{"formula": "BaTiO3–BaZrO3 perovskite superlattice with (110) orientation", "case": "3 and 1 cation planes in turn, stress-free, space group Pmm2", "xc": "r2SCAN+rVV10", "remark": "not checked against measurements", "largest displacement of O from its ideal site [Å]": 0.09}
{"formula": "perovskite SrTiO3 with 1 Pb for Sr in 8 formula units", "case": "stress-free, space group R3", "xc": "r2SCAN+rVV10", "remark": "not checked against measurements", "largest displacement of O from its ideal site [Å]": 0.13}
{"formula": "Zr-substituted perovskite PbTiO3 (2 Zr on Ti sites per 8 formula units)", "case": "one quasi-random cell, stress-free, space group P4mm", "xc": "r2SCAN+rVV10", "remark": "not checked against measurements; functionals give different forms of the perovskite cell", "largest displacement of O from its ideal site [Å]": 0.16}